[LDA] MgCa2F6 in P-31m: theoretical min. direct gap = 6.818 eV
[SG4] rhombohedral BaSrTe₂ in R3̄m, [112̄0] axis strained uniaxially by +1.5%: theoretical electronic band gap = 1.40 eV
[r2SCAN+D3(BJ)] Sn4S5Se3 in P3m1: E_f = -0.52 eV/atom
[PBEsol+DMFT] Pd4Ni in Immm: theoretical electronic band gap = 0.00 eV